First-principles data

compound; system; functional; remark; charge-transition level (+2/0) above the valence band edge of bixbyite In₂O₃ [eV]
near-interface Al_In defect in a-Al₂O₃/In₂O₃(001) (bixbyite); 6.6 Å from interface 1, on the bixbyite In₂O₃ side; DFT (r2SCAN); "one site in one model; the same calculation in HSE06 missed its lab check"; 0.16